DFT results

Task: estimate the HSE06 (relaxed in HSE06) result for V_O defect in amorphous InGaZnO4 (remark: a learned potential made the glass; not checked against measurements).
Answer: inter-site standard deviation of the lowest single-step vacancy migration energy, charge +2 0.28 eV

Task: estimate the rev-vdW-DF2 with spin-orbit coupling result for 3-layer InSe in γ-type (AbbA BccB CaaC) stacking (sites labeled bottom to top, uppercase for anions and lowercase for cations) (remark: not checked against measurements).
Answer: E_VBM relative to the top-surface vacuum level, at k = Γ + 0.15(K − Γ) -5.678 eV, contribution of layer 1 from the bottom to the valence band maximum 26 %, contribution of layer 2 from the bottom to the valence band maximum 46 %, contribution of layer 3 from the bottom to the valence band maximum 27 %, conduction band edge at Γ with respect to the vacuum level above the slab -4.980 eV and layer-resolved CBM weight (layer 1, numbered bottom to top) 30 %

Q: What does scalar-relativistic LDA give for an isolated pair of neutral B and Se atoms (lowest electronic state found, relative to the separate atoms) (remark: not checked against measurements)?
A: The interatomic potential energy U(r) at r = 0.35 Å is 1011.0 eV, the interatomic potential energy U(r) at r = 0.4 Å is 721.6 eV, the interatomic potential energy U(r) at r = 0.45 Å is 518.0 eV, the interatomic potential energy U(r) at r = 0.5 Å is 377.6 eV, the interatomic potential energy U(r) at r = 0.6 Å is 212.1 eV and the interatomic potential energy U(r) at r = 0.7 Å is 127.3 eV.

Task: estimate the transition-state theory on HSE06-D3(BJ)//r²SCAN+rVV10 result for the reaction Ru(tmm)(CO)3 → Ru(tmm)(CO)2* + CO (Ru(tmm)(CO)3 = tricarbonyl(trimethylenemethane)ruthenium) at a full inhibitor layer of acetic acid (bound by AcOH + OH* → C2H3O2* + H2O; 4.1 per nm²) on a-TiO2 with an OH site density of 4.1 sites/nm² (surface cell area 1.46 nm², p = 10 Pa) (remark: not checked against measurements; an unconfirmed saddle; one patch of a glass that a learned potential made; with estimated vibrations).
Answer: activation energy of the reaction from the adsorbed state, from the local Arrhenius slope at 250 °C 1.91 eV, log10(k/s⁻¹) from the adsorbed state at 250 °C -5.7, log10 of the reverse rate constant in s⁻¹ at 250 °C 8.7 and log10 of the reaction probability at 250 °C -15.7